clean W(110), surface W atom (bonded to 10 W, and to Cl of the adsorbate; level with the adsorbate-free surface's top heavy atom; one of 3 alike) beside the adsorbed product of the step AlCl3 → AlCl2* + Cl*, surface coverage 0.88 nm⁻² | PBEsol ΔSCF on r2SCAN+rVV10 geometries (remark: its lab check passed, but had no case like this; the product may have lower forms) | core-level W 4f7/2 binding energy (from the Fermi level, calibrated to one measured line): 31.25 eV | core-level W 4f7/2 binding-energy shift (relative to the substrate's own line): -0.14 eV